Simulation summary

a vacuum-separated ZrO2 (011) slab containing 8 cation planes and constructed from the non-centrosymmetric orthorhombic structure (space group Pca2_1) (polar axis c, with 2 H2O taken up on each face per 38 Å² cell) was studied in one-shot HSE06 on r²SCAN+rVV10 orbitals and geometries (remark: not checked against measurements; it may have no barrier to the lower form; sensitive to the arrangement of H; only metastable; the k-mesh can miss a band edge), where its Eea relative to the bulk conduction-band edge (positively polarised face) equals 0.01 eV and its electron affinity of the P− face measured from the bulk EC equals 2.06 eV. Within HSE06 on r²SCAN+rVV10 geometries, a free-standing (111) film of 3 cation layers cut from cubic (Fm-3m) HfO2 (bare, held to its symmetry) (remark: not checked against measurements; keeps its phase only while its symmetry is held; the k-mesh can miss a band edge) is found to have an electron affinity (EA) based on the bulk conduction band edge, averaged over the top and bottom surfaces of 2.45 eV. Within r²SCAN+rVV10, a free-standing (001) film of 6 cation layers cut from antipolar orthorhombic (Pbca) Hf0.5Zr0.5O2 (indexed on a 10.0 × 5.2 × 5.1 Å cell, Hf and Zr in alternate planes, bare) (remark: not checked against measurements; the k-mesh can miss a band edge) is found to have an electron affinity (EA) based on the bulk conduction band edge, averaged over the top and bottom surfaces of 2.79 eV.